At the r2SCAN on HSE06 geometries level, a Ca dopant on an Al site adjacent to a Hf dopant on an Al site (Ca_{Al}–Hf_{Al}) in alpha-Al2O3 in R-3c (charge -1, spin 1/2, about C3 symmetry, nucleus: O with 4 Al at 1.86 to 1.98 Å, 3.41 Å from the atom with the most spin, mean of 3 alike) (remark: in a test radical the isotropic part was over 25% off the all-electron value) shows an isotropic ¹⁷O hyperfine coupling a of -10.5 MHz and an axial ¹⁷O hyperfine coupling b (A∥ = a + 2b) of -1.13 MHz.
According to HSE06 on r2SCAN geometries, an O atom (bonded to 1 In and 2 Ga; 1.77 Å from the defect) at interstitial H (charge +1; as a hydroxyl; nearest metals Ga at 2.3 Å, Ga at 2.5 Å, Ga at 2.6 Å, Ga at 2.7 Å and Ga at 2.9 Å) in amorphous oxide of In and Ga in the atomic ratio 1:5 (remark: such values missed their lab check; a learned potential made the glass) has a quadrupole coupling C_Q of ¹⁷O of 4.19 MHz.
At the rev-vdW-DF2 level, ZrCp2Cl2 adsorbed on Si-terminated ZrSi2(021) (axes c < a < b) (remark: this method missed its lab check) shows an adsorption energy (negative if bound) of -1.10 eV and a formation energy (against Zr(s), CH4(g), HCl(g) and H2(g)) of 5.44 eV.
At the HSE06 ΔSCF on r2SCAN+rVV10 geometries level, a C atom (bonded to 3 H and C) of intact adsorbed acetic acid on bare zinc-blende ZnS(110) (surface coverage 0.82 nm⁻²) (remark: its lab check passed, but had no case like this) shows a core-level C 1s binding energy (from the vacuum level of the adsorbate-free surface, calibrated to one measured line) of 291.21 eV.
At the DFT-r2SCAN level, vacancy-assisted Nb migration in TaSi2 in P6_222 (on the Ta sublattice, in a pair with one Ta vacancy) shows a Bader charge of Nb (in the lowest state) of 0.90 e, a magnetic moment of Nb (in the lowest state) of 0 μB, a relaxation volume (in the lowest state) of -3.8 Å³, a shortest Nb-Si distance (in the lowest state) of 2.60 Å and a shortest Nb-Ta distance (in the lowest state) of 3.23 Å.
At the ωB97M-V//ωB97X-D3(BJ) level, the gas-phase dissociative ionization e⁻ + TiCl3(NMe2) → TiCl3 + NMe2⁺ (rearranged) + 2 e⁻ (remark: not checked against measurements; unsure, as CCSD(T) disagrees) shows a thermochemical threshold energy at 0 K of 8.65 eV.
At the HSE06 ΔSCF on r2SCAN geometries level, a Be dopant on a C site (Be_{C}) in 4H-SiC in P6_3mc (4H polytype, charge -2, on the C site with 4 Si at 1.89 Å, atom: Si with 3 C at 1.91 to 1.92 Å and 1 Be at 1.95 Å, 1.9 Å from the defect) (remark: such values missed their lab check; metastable, as the same atoms form a lower defect; the frozen core may make Si's shifts 10 to 20% too large) shows a core-level Si 2p binding-energy shift (relative to the same site in the perfect crystal) of -2.25 eV and a core-level Si 2p binding-energy shift (relative to the mean over Si's sites in the perfect crystal) of -2.23 eV.
At the r2SCAN+rVV10 level, the band of the bend of SiH bonded to Ge and two Si (mixed with the bend of SiH bonded to three Si; 2 modes per cell) at the reacting site after the step SiHCl3(g) → SiHCl2* + Cl* (at two bonded surface atoms (bare Ge and bare Ge)) on Si(110) surface with all other sites capped by H (simulation cell of 1.3 nm²) (remark: the product may have lower forms) shows a harmonic wavenumber of the band's lowest mode of 617 cm-1 and a harmonic wavenumber of the band's highest mode of 631 cm-1.